DFT results

When a Si atom (bonded to 4 H, and to O of the surface) of intact adsorbed SiH4 on pristine (-111) facet of m-ZrO2 (coverage 0.75 per nm²) is calculated with PBEsol ΔSCF on r2SCAN+rVV10 geometries (remark: its lab check passed, but had no case like this; at best metastable, as a reacted form is lower), the Si 2p3/2 BE (vs. E_vac of the adsorbate-free surface, one-point calibration to experiment) is 105.49 eV. We ran HSE06 on O interstitial near the interface of a-Al2O3 and the (-201) face of β-phase Ga2O3 (3.1 Å into the amorphous Al2O3 from interface 1, bonded to 2 Al + 1 O at charge +2, bonded to 3 Al at charge -2) (remark: one site in one model; its depth differs with its charge; this method missed its lab check) and found that its Fermi-contact term A_iso for O-17, atom of highest spin density, q = -1 is -44.8 MHz. When an iron atom occupying a hafnium lattice site (Fe_{Hf}) in ordered Hf0.5Zr0.5O2 (Pc) (polar orthorhombic phase, Hf and Zr in alternate (001) planes, charge +1, spin 5/2, about C1 symmetry, nucleus: Zr with 7 O at 2.03 to 2.25 Å, 3.31 Å from the atom with the most spin) is calculated with r2SCAN on HSE06 geometries (remark: not checked against measurements; a lower, rearranged state exists), the ⁹¹Zr quadrupole coupling constant CQ is 20.0 MHz. When the reaction La-O + NH3 → La-NH2 + H-O of one molecule with one La-O bond in amorphous La2Hf2O7 (at one 2.55 Å bond picked as typical, with the attacked La bonded to 8 O, and the leaving O to 1 Hf and 3 La at angles of 101°, 111° and 115° to the bond, at the transition state) is calculated with r2SCAN+rVV10 (remark: a learned potential made the glass; other bonds change too; the attacked bond doesn't fully break; a higher saddle may lie on the way), the Bader atomic charge Q of the attacked lanthanum centre is 2.16 e, the Bader charge on the leaving O atom is -1.34 e, the Bader charge of the nitrogen from the molecule is -1.50 e and the net Bader charge on the transferring H is 0.51 e.